First-principles data

| Crystal | Space group | Functional | V/N [Å^3/atom] |
|---|---|---|---|
| LiBaBi | P4/nmm | r2SCAN | 32.8 |
| As3PO2S3 | P2_1/m | r2SCAN+D4 | 21.5 |
| orthorhombic perovskite VNaF3 | - | r2SCAN | 12.1 |
| chalcopyrite SnZnSb2 | - | PBE | 32.7 |